compound	space group	system	method	surface-state fraction G_SS/G of the ballistic conductance (states over 75% localised within 5 Å of the surface) [%]
copper (Cu)	Fm-3m, No. 225	substrate-free layer, 3.04 nm thick, parallel to the (100) plane, 17 atomic layers, 300 K, current along [011], by projection on atomic spheres	r2SCAN	3